Compound  Theory  Remark  Result
Pnma GdScO3(100) on Fm-3m PbSe(110)  r²SCAN+rVV10 with HSE06 band edges  4f levels left out  valence band lineup (film measured from the substrate) -2.71 eV; conduction band lineup (film measured from the substrate) 3.26 eV
indium monoselenide (0001) (P63/mmc) with a cubic nickel monoaluminide (111) overlayer  r²SCAN+rVV10  -  shortest nearest-neighbor distance across the interface 2.28 Å; interface dipole (ID) 0.0390 eV